[DFT (LDA)] tetragonal AuAg₈ (I4/mmm, No. 139) (remark: doubtful: it includes the strain energy of another functional's geometry): formation enthalpy = 0.0 eV per atom
[r2SCAN+D3(BJ)] tetragonal ordered Ba₀.₂₅Sr₀.₇₅S(110) surface (P4/mmm, No. 123), 6.1 Å film: E_vac − E_CBM = 1.5 eV